Calculated properties

At the optB88-vdW//rev-vdW-DF2 level, the reaction CoCl2* → CoCl* + Cl* on Co/Si-terminated CoSi(100) precovered with 13.7 Si per nm² (1.17 nm² cell) (remark: the same calculation in rev-vdW-DF2 missed its lab check on clean surfaces' barriers; the surface itself rearranges; the layer rearranges into a higher form than its reference, and a lower one may exist; the saddle has no imaginary mode on a rigid slab) shows an activation barrier for the back reaction starting from separately adsorbed products of 0.80 eV.
At the r²SCAN+rVV10//rev-vdW-DF2 level, H2O(ads) → OH(ads) + H(ads) on Mo(321) at a CH2CHCH2 precoverage of 2.7 nm⁻² (slab cell with a surface area of 1.11 nm²) (remark: the same calculation in rev-vdW-DF2 missed its lab check on clean surfaces' barriers) shows an activation barrier for the back reaction starting from separately adsorbed products of 2.12 eV and a difference in gas-referenced transition-state energy between the covered and clean surfaces (covered − clean) of 0.18 eV.